Simulation summary

crystal; symmetry; case; method; remark; result
boron monoarsenide (BAs); F-43m; (110) APB with an in-plane rigid-body translation; PBEsol on r²SCAN geometries; not checked against measurements; fault energy per unit area 1489 mJ/m²
reaction Rh(acac)3* → Rh(CH3C(O)CHC(CH2)O)(acac)2* + H* on Rh(111) precovered with 10.2 Si per nm²; -; 1.57 nm² cell, acac: acetylacetonate; harmonic transition-state theory on r²SCAN+rVV10//rev-vdW-DF2; "the same calculation in rev-vdW-DF2 missed its lab check on clean surfaces' barriers; the barrier may be too high, as the path starts above the reactants' lowest state; the surface itself rearranges; the slab's lower magnetic state isn't used; may be too fast, as any rise to the separated fragments isn't counted"; "base-10 logarithm of the forward reaction rate constant in s⁻¹ at 200 °C 4.7; base-10 logarithm of the forward reaction rate constant in s⁻¹ at 300 °C 5.9; base-10 logarithm of the forward reaction rate constant in s⁻¹ at 400 °C 6.8; log10 of the reactive sticking probability at 300 °C 0.0"
reaction Ti(C6H6)* → Ti(cyclo[CCHCHCHCHCH])* + H* on Si-terminated TiSi(210) (axes b < c < a); -; -; harmonic transition-state theory on RPBE//rev-vdW-DF2; the barrier may be too low, as DFT didn't follow the whole path; "base-10 logarithm of the forward reaction rate constant in s⁻¹ at 200 °C 1.8; base-10 logarithm of the forward reaction rate constant in s⁻¹ at 300 °C 3.7; base-10 logarithm of the forward reaction rate constant in s⁻¹ at 400 °C 5.1; log10 k_b (s⁻¹ per site, unit coverages) at 300 °C 6.1"
amorphous Al2O3 on an amorphous InGaZnO4 substrate; -; "Ga vacancy with added 2 H (charge +1; 2.0 Å into the amorphous InGaZnO4 from the interface; nearest its centre are H at 1.4 Å, O at 1.5 Å and O at 1.6 Å) in a stack"; PBEsol on HSE06 geometries; "atoms' shifts narrowly missed their lab check; one small model of the interface; includes a wider rearrangement of the stack; a lower structure may be missing"; "defect-induced In 3d core-level binding-energy shift without final-state effects, for an individual atom 3.5 Å from the defect centre -0.31 eV; defect-induced chemical shift of the oxygen 1s binding energy (initial state, one atom, lower-valued of 2 environments at 3.6 Å from the defect centre) 0.11 eV; initial-state O 1s core-electron binding energy shift (ΔCEBE) induced by the defect on one atom lying 3.6 Å from its centre, the higher in value of 2 classes at that radius 0.25 eV; defect-induced O 1s core-level binding-energy shift without final-state effects, for an individual atom 3.8 Å from the defect centre 0.13 eV; defect-induced O 1s core-level binding-energy shift without final-state effects, for an individual atom 4.0 Å from the defect centre 0.02 eV; defect-induced O 1s core-level binding-energy shift without final-state effects, for an individual atom 4.1 Å from the defect centre 0.57 eV"
single silicon adatom on the silicon-terminated (211) face of CuAl2-structured Ta2Si; -; ideal cut; DFT (PBEsol); "not checked against measurements; another, rearranged cut of this plane is lower; this ideal face wouldn't be stable in equilibrium"; effective formation energy with chemical potentials set by the stoichiometric bulk crystal at 300 °C -0.25 eV
adsorbed SiF2 on Si-terminated NiSi2(111); -; -; detailed balance with unit sticking on optB88-vdW//rev-vdW-DF2; the same calculation in rev-vdW-DF2 missed its lab check on binding energies; "log10(k_des/s⁻¹) at 200 °C 2.3; log10(k_des/s⁻¹) at 300 °C 4.8; log10(k_des/s⁻¹) at 400 °C 6.5"
TiN(100) surface carrying 16.8 adsorbed oxygen atoms per nm², with no adsorbates beforehand; -; 0.71 nm² cell; r²SCAN+rVV10; "a rebuilt layer, which a real surface needn't reach; the slab may be too thin"; "average Bader charge before modification on lifted surface Ti bonded to 4 added O 1.84 e; average Bader atomic charge after the modification, for lifted surface Ti bonded to 4 of the added O 2.18 e; average pre-modification Ti–N bond distance over the unbroken backbonds of lifted surface Ti coordinated to 4 added O 2.116 Å; d_avg of uncleaved titanium–nitrogen back bonds once the surface is modified (lifted surface Ti carrying 4 added O) 1.908 Å"
dissociation of adsorbed CH2CHCHC into CHCHCHC* and H* on Al-terminated RuAl(100); -; -; RPBE//rev-vdW-DF2; not checked against measurements; reaction energy for separately adsorbed reactants and products 0.48 eV
Au substituting for Si at the Σ5 (001) twist grain boundary in diamond-cubic Si; -; substituting on the most open Si site, charge 0, one solute atom per 1.48 nm²; DFT (r2SCAN); not checked against measurements; dopant or impurity segregation energy, bulk Si substitutional site as zero (negative if trapped) -0.95 eV
α-quartz SiO2(0001) with 9.7 geminal silanols per nm²; -; "surface O atom (bonded to Si, and to W of the adsorbate; accepting an H bond from O; 0.3 Å above the adsorbate-free surface's top heavy atom) beside reacted W(NtBu)2(NMe2)2 (turned into C12H31N4W (with H from the slab, on O)), coverage 0.70 per nm²"; HSE06 ΔSCF on r²SCAN+rVV10 geometries; "its lab check passed, but had no case like this; other products may be lower"; "oxygen 1s ionisation energy referred to the adsorbate-free surface's vacuum level after calibration against a single measured line 536.26 eV; O 1s binding energy shift relative to the substrate peak -1.72 eV"
As in place of one Si atom 1.5 Å below the Si-terminated IrSi(011) surface; -; axes b < a < c; RPBE on rescaled rev-vdW-DF2 geometries; "the same calculation in rev-vdW-DF2 missed its lab check on pure metals; reference state: a whole plane shifted sideways, so it may depend on the slab's size"; energy change on moving the impurity to this site from an equivalent site 4.5 Å below the surface -0.01 eV
an adlayer of atomic O on Si-terminated tetragonal WSi2(112); -; 1.24 nm² cell; rev-vdW-DF2; lies above a mixture of thinner and denser layers in rev-vdW-DF2; "work function Φ at 2.4 nm⁻² 4.71 eV; layer-averaged Bader charge of the adsorbates at a surface density of 2.4 nm⁻² -1.60 e; work function Φ at 4.8 nm⁻² 5.00 eV; layer-averaged Bader charge of the adsorbates at a surface density of 4.8 nm⁻² -1.62 e"
bare (0001) face of cobalt; -; (ethylcyclopentadienyl)(pyrrolyl)ruthenium adsorbed, 0.84 nm² cell; r²SCAN+rVV10; "crowded by its periodic images; the adsorbed molecule has a nearly broken bond"; adsorption energy for molecular (undissociated) adsorption, negative if favorable -2.86 eV
bare monoclinic-phase HfO2 (-111) substrate; -; N atom (bonded to N and O) of intact adsorbed N2O, coverage 0.76 per nm²; PBEsol ΔSCF on r²SCAN+rVV10 geometries; "its lab check passed, but had no case like this; less sure, as electrons probably drifted into a level that the hole pulls down"; nitrogen 1s ionisation energy referred to the adsorbate-free surface's vacuum level after calibration against a single measured line 410.70 eV
α-aluminium oxide; -; Co(Al) defect, in its lowest form at each charge; hybrid DFT (HSE06); "the supercell may bias an open shell's anisotropy; not checked against measurements"; "variation in defect formation energy with Fermi level at the top of the valence band, charge state -1, isotropic volume change of -1.5% 140 meV; variation in defect formation energy with Fermi level at the top of the valence band, charge state -1, isotropic volume change of +1.5% -138 meV; E_form(ε_biax = -2%) − E_form(ε_biax = 0), (001) plane, q = -1, E_F = E_V 256 meV; E_form(ε_biax = +2%) − E_form(ε_biax = 0), (001) plane, q = -1, E_F = E_V -480 meV; change in defect formation energy at -1% strain under uniaxial stress along [100], charge state -1, Fermi level at the VBM 43 meV; change in defect formation energy at +1% strain under uniaxial stress along [100], charge state -1, Fermi level at the VBM -86 meV"
Sr-doped layered hexagonal ZnO (25% of cation sites, layers held flat); -; stress-free, one quasi-random Zn36Sr12O48 cell; DFT (PBEsol); not checked against measurements; energy difference from the wurtzite phase, E − E_wurtzite 138.2 meV per formula unit